Computed values

compound	case	theory	remark	result
Al_Ni substitutional defect at the (101) twin boundary of MnP-type NiSi	boundary loaded with 0.99 solute atoms per nm²	r²SCAN	a lower structure may exist	minimum Al-Ni internuclear distance 2.39 Å; minimum Al-Si internuclear distance 2.52 Å; Q_Bader of solute Al 1.92 e; GB expansion along the plane normal, referenced to the clean GB 0.05 Å
Al substituting for Ni at the Σ5 (210)[001] symmetric tilt grain boundary in CsCl-type NiAl	1.36 solute atoms per nm²	r²SCAN	-	minimum Al-Ni internuclear distance 2.37 Å; min. Al-Al interatomic distance, d_min 2.58 Å; GB expansion along the plane normal, referenced to the clean GB 0.06 Å